[DFT-r2SCAN] amorphous Ta2O5-Ga2O3 (35 mol% Ga2O3, balance Ta2O5) (remark: a learned potential made the glass): static dielectric constant = 13.483
[r2SCAN+rVV10] amorphous Te72Ge20Se8 (remark: a learned potential made the glass): static dielectric constant = 29.6
[DFT-r2SCAN] amorphous Sn79Ge16Ga5 oxide (remark: a learned potential made the glass): static dielectric constant = 14.501
[DFT-r2SCAN] amorphous Si0.33N0.34H0.33 (2.210 g/cc) (remark: a learned potential made the glass): static dielectric constant = 6.023
[DFT-r2SCAN] amorphous Al2O3-SiO2-P2O5 (31.9 mol% SiO2 and 5.9 mol% P2O5, balance Al2O3) (remark: a learned potential made the glass): static dielectric constant = 6.929
[DFT-r2SCAN] amorphous Al2O3-B2O3 (33 mol% B2O3, balance Al2O3) (remark: a learned potential made the glass): static dielectric constant = 7.074
[DFT-r2SCAN] amorphous Zr0.78Ti0.22O2 (remark: a learned potential made the glass): static dielectric constant = 25.941
[DFT-r2SCAN] amorphous La0.66Si0.25Sr0.09O1.13N0.3 (remark: a learned potential made the glass): static dielectric constant = 20.305